Simulation summary

Mo2Se3Te in P3m1, No. 156, (0001) in-plane biaxial strain of +0.75% | PBE+D3(BJ) | hole mass (harmonic mean over directions) 1.064 m_e | energy relative to the unstrained cell 1.465 meV/atom | mean in-plane stress, positive in tension 1.487 GPa